First-principles data

formula	symmetry	system	method	frequency at which the normalised accumulated lattice thermal conductivity for 100 nm crystallites reaches 50% [cm-1]	frequency at which the normalised accumulated lattice thermal conductivity for 100 nm crystallites reaches 90% [cm-1]
CaMg2Bi2 intermetallic	P-3m1, trigonal	300 K	r²SCAN+rVV10	45	79
SbO2F	Cc	at 600 K	r²SCAN	89	172
PtGeS	Pca21	at 300 K	r²SCAN	81	131
ε-Bi2O3	Pccn	at 300 K	r²SCAN	41	386